Calculated properties

Formula	Symmetry	System	Functional	Least direct gap by G0W0 from r2SCAN [eV]	Excess of the least direct gap over the band gap by G0W0 from r2SCAN [eV]
Li₁₅Mg₃N₇	P3m1, #156	start: r²SCAN	G₀W₀@r²SCAN	3.98	0.79